Compound & Space group & Case & Theory & Remark & CBM depth below vacuum [eV] \\
\hline
InAl4P4As & R3m & (11-20) surface, 4.0 Å film & DFT-PBEsol & - & 3.8 \\
(001)-oriented trirutile zinc tantalate surface & - & 13.7 Å film & AM05 & - & 4.6 \\
(010)-oriented Sr2LuBiO6 surface & No. 14 & 8.9 Å film & DFT-HSE06 & - & 4.1 \\
(10-10)-oriented Sr2CdO3 surface & No. 164 & 12.3 Å film & r2SCAN+rVV10 & - & 2.2 \\
TlCdFBr2 & No. 11 & two-dimensional (2D) nanosheet, 1 layer & r2SCAN+rVV10 & - & 3.1 \\
HfTeSe4 & No. 12 & two-dimensional (2D) nanosheet, 1 layer & rVV10 & - & 4.8 \\
TlGeF2Br & P21/m & sheet, 2 layers & r2SCAN+rVV10 & doubtful: the cell may not be fully relaxed & 3.3 \\
(010)-oriented Ag2CdGeSe3Te surface & No. 8 & 12.6 Å film & DFT (LDA) & - & 5.0 \\
(11-20)-oriented KLiMnCl6 surface & No. 149 & 12.5 Å film & DFT-HSE06 & doubtful: the cell's symmetry or starting geometry may have kept it from a lower structure & 7.1 \\
(010)-oriented InGa2PSb2 surface & No. 8 & 8.5 Å film & SCAN+rVV10 & - & 3.9 \\
(100)-oriented KLi2F3 surface & No. 139 & 5.6 Å film & N12-SX & - & 1.0 \\
calcium pyroniobate (Ca2Nb2O7) & No. 12 & (110) surface, 16.4 Å film & rev-vdW-DF2 & - & 3.0 \\
InGa3Se4 & No. 10 & two-dimensional (2D) nanosheet, 1 layer & r2SCAN+D3(BJ) & doubtful & 3.9 \\
MgLuAlO4 & R3m & (11-20) surface, 8.4 Å film & HISS & - & 1.4 \\
W2S3Te & No. 10 & two-dimensional (2D) nanosheet, 2 layers & r2SCAN+D3(BJ)-ATM+SOC & - & 4.5 \\
(11-20)-oriented Pb4SnS5 surface & No. 166 & 8.3 Å film & DFT-PBEsol & - & 3.4 \\